Simulation summary

[PET-OMAD-S+D3(BJ) (machine-learned potential)] Ca2Al2Se3Te2 (space group P-3m1) (remark: without LO-TO splitting): maximum zone-center phonon frequency (no LO-TO splitting) = 467 cm⁻¹
[HISS+SOC] CdTaNO2 (space group P4mm) (remark: without LO-TO splitting): maximum zone-center phonon frequency (no LO-TO splitting) = 815 cm⁻¹
[CHGNet 0.3.0 (machine-learned potential)] SrPt4O8 (space group R-3m) (remark: without LO-TO splitting): maximum zone-center phonon frequency (no LO-TO splitting) = 526 cm⁻¹
[MACE-MPA-0 (machine-learned potential)] LaPd3Ni2 (space group P6/mmm) (remark: without LO-TO splitting): maximum zone-center phonon frequency (no LO-TO splitting) = 253 cm⁻¹